Compound & Method & Remark & Result \\
\hline
2D heterostructure HfSSe/Mo$_{x}$W$_{1-x}$Se$_{2}$ (x = 0.5) & r2SCAN+rVV10 with HSE06 band edges & this method failed a lab check: barrier for holes & valence band lineup (Mo$_{0.5}$W$_{0.5}$Se$_{2}$ measured from HfSSe) 0.730 eV \\
TaNi$_{3}$ (001) [Pmmn]/CuTe (001) [Pmmn] & r2SCAN+rVV10 & - & W$_{sep}$ 1.44 J m-2; shortest nearest-neighbour distance across the interface 2.44 angstrom; V$_{CPD}$ 0.274 eV \\
In0.625Ga0.375P/In0.0625Ga0.9375As on In0.625Ga0.375P(001) & HSE06 + SOC & - & conduction band lineup (In$_{0.0625}$Ga$_{0.9375}$As measured from In$_{0.625}$Ga$_{0.375}$P) -0.157 eV; valence band lineup (In$_{0.625}$Ga$_{0.375}$P measured from In$_{0.0625}$Ga$_{0.9375}$As) -0.475 eV; calculated E$_{g}$(In$_{0.625}$Ga$_{0.375}$P) 1.71 eV; calculated E$_{g}$(In$_{0.0625}$Ga$_{0.9375}$As) 1.08 eV \\
GeS (100) [Pnma]/Tb$_{2}$O$_{2}$Te (101) [I4/mmm] & r2SCAN+rVV10 with HSE06 band edges & 4f levels left out & valence band lineup (GeS measured from Tb$_{2}$O$_{2}$Te) -0.563 eV; conduction band lineup (GeS measured from Tb$_{2}$O$_{2}$Te) -0.639 eV \\